Simulation summary

According to DFT (LDA), an Ag-for-Hg substitution in ordered Hg0.25Zn0.75S in P-43m (substitution level 1/4) (remark: doubtful: it includes the strain energy of another functional's geometry) has a substitution energy of 0.90 eV.

At the r2SCAN+rVV10 level, V2TiZrSi8 in P1 shows an electronic density of states near the Fermi level (within about 0.4 eV) of 0.441 states/eV per atom.

At the r2SCAN+D3(BJ)+SOC level, a (010) slab of Ga5NPAs3 in Cm (film 7.6 angstroms in thickness) (remark: doubtful: it includes the strain energy of another functional's geometry) shows an E_surf of 0.81 J/m2.

At the DFT-r2SCAN level, a (110) slab of SrSb2 in P21/m (film 6.4 angstroms in thickness) shows an avg. NN distance rNN of 2.973 Å, a slab thickness between the outermost nuclei of 5.119 Å and a shortest interatomic distance of 2.781 Å.

According to DFT-PBEsol, Ba2AgPd3Zn4 in C222 has a polycrystalline shear wave velocity of 1.274 km s⁻¹ and a θD^el of 156.5 K.

At the DFT-PBEsol level, a Si-for-Au substitution in L10 CuAu (substitution level 1/16) shows an electronic density of states near the Fermi level (within about 0.4 eV) of 0.303 states/eV per atom.

According to r2SCAN+SOC, a (101) slab of AlTa2 in I4/mcm (film 9.9 angstroms in thickness) has an electronic density of states near the Fermi level (within about 0.2 eV) of 0.796 states/eV per atom.

At the DFT-PBEsol level, a Cu-for-Pt substitution in GaNiPtRh in F-43m (substitution level 1/8) shows an electronic density of states near the Fermi level (within about 0.4 eV) of 1.133 states/eV per atom, a DOS spin polarization near EF of -34.17 %, a net μ_spin per cell of 5.816 Bohr magnetons and a maximum spin magnetic moment on a single atom of 0.511 Bohr magnetons.

According to AM05, neutral Au on the Rh site in Zn3Au2Rh in P4/mmm (24-atom supercell) has an electronic density of states near the Fermi level (within about 0.4 eV) of 0.287 states/eV per atom.

At the DFT-HSE06 level, a (010) slab of In2B2As3Sb in Cm (film 9.3 angstroms in thickness) (remark: doubtful: it includes the strain energy of another functional's geometry) shows an E_surf of 0.26 J/m2.

According to DFT-PBEsol, TaV3Cr2Co2 in I4mm has a total magnetic moment per atom of 0.20 μ_B/atom.

At the DFT-HSE06 level, a Br-for-O substitution (next to 2 Cu) in CuBa2O3 in Immm (substitution level 1/15) (remark: doubtful: the cells may differ in a second way, such as a distortion that only some of them made, so their differences needn't come from the stated change) shows an electronic density of states near the Fermi level (within about 0.4 eV) of 0.001 states/eV per atom.

According to optB88-vdW, a (001) slab of Sn6Fe4Mg in I-42m (film 9.5 angstroms in thickness) has a total magnetic moment per atom of 0.79 μ_B/atom.

At the DFT-HSE06 level, a (110) slab of Ag2Pt3 in I4/mmm (film 5.9 angstroms in thickness) shows a calculated band gap of 0.00 eV.

At the rMGGAC level, PtSn2VS7Te in Cm shows an electronic density of states near the Fermi level (within about 0.4 eV) of 0.290 states/eV per atom, a DOS spin polarization near EF of 49.32 % and a maximum spin magnetic moment on a single atom of 1.670 Bohr magnetons.

According to PET-OMat-S (machine-learned potential), CrMgF6 in P312 has a K0 of 55 GPa.

At the DFT-HSE06 level, a (11-20) slab of AuYSi in P-6m2 (film 10.7 angstroms in thickness) shows an electronic density of states near the Fermi level (within about 0.2 eV) of 0.317 states/eV per atom.

At the DFT-PBEsol level, a (100) slab of Co7V3 in C2/m (film 12.4 angstroms in thickness) (remark: doubtful) shows a calculated band gap of 0.00 eV.

According to DFT (LDA), IrPt8 in I4/mmm has an electronic density of states near the Fermi level (within about 0.2 eV) of 1.830 states/eV per atom.

At the DFT-r2SCAN level, a C-for-N substitution (site 6 of 8) in ordered Ga0.875Al0.125N in P3m1 (C doping level: 12.5%) (remark: doubtful: the k-mesh, or the interpolation on it, may be too coarse) shows a net μ_spin per cell of 0.263 Bohr magnetons and a maximum spin magnetic moment on a single atom of 0.170 Bohr magnetons.

At the PET-MAD-S 1.6 (machine-learned potential) level, Ta2WMo2 in Fmm2 shows a Voigt–Reuss–Hill shear modulus of 81.21 GPa, a Hill-averaged Young's modulus of 211.9 GPa, a ν_VRH of 0.304, an aggregate compressional wave velocity VP of 4.422 km s⁻¹, a polycrystalline shear wave velocity of 2.345 km s⁻¹ and a θD^el of 305.9 K.

At the HISS level, Mo5Ag in P2/m shows an electronic density of states near the Fermi level (within about 0.2 eV) of 0.415 states/eV per atom.

According to DFT-r2SCAN, a neutral missing O atom (site 3 of 7) in CuGd2S2Te2O14 in P-1 (pure-element reservoirs, 42-atom supercell) has a formation energy E_f of 3.21 eV.

According to DFT-r2SCAN, a neutral missing Al atom (site 4 of 5) in Al9NiMo2 in P1 (36-atom supercell) has an average nearest-neighbor outward relaxation at the defect site of -0.051 Å and a largest host-atom relaxation distance of 0.167 Å.

At the DFT-HSE06 level, neutral Co on the Ni site in Ga6Ni2Co in P-3m1 (36-atom supercell) shows an electronic density of states near the Fermi level (within about 0.4 eV) of 0.364 states/eV per atom.

At the vdW-DF-C09 level, As9Se2S4 in P-1 shows an electronic density of states near the Fermi level (within about 0.4 eV) of 0.404 states/eV per atom.

According to DFT-r2SCAN, a Sb-for-As substitution (site 2 of 3) in Al5InN3As3 in Cm (Sb doping level: 11.1%) has a cell parameter a of 13.39 Å, a lattice constant b of 3.647 Å, a c-axis length of 8.617 Å, an average distance from the dopant site to its 4 nearest neighbors of 2.536 Å and a change in average atomic volume of 1.648 %.

At the SevenNet-0 (machine-learned potential) level, LiCe2O3H in Immm shows a volume per atom of 11.7 Å³ per atom.

According to DFT-HSE06, neutral Al on the Ti site (6-fold site) in Al3Ti3Si2C4 in P-3m1 (pure-element reservoirs, 48-atom supercell) (remark: doubtful: it includes the strain energy of another functional's geometry) has a formation energy E_f of 2.35 eV.

According to rev-vdW-DF2, Hf4SnC2Bi in P-6m2 (remark: doubtful) has an electronic density of states near the Fermi level (within about 0.4 eV) of 0.398 states/eV per atom.

At the DFT (LDA) level, a (111) slab of ReRb2I6 in Fm-3m (film 19.4 angstroms in thickness) (remark: not the ground state; doubtful: it includes the strain energy of another functional's geometry) shows an E_surf of 0.09 J/m2.

According to DFT-r2SCAN, CdZn3Te4 in Pmm2 has a conduction-band effective mass of 0.11 m0.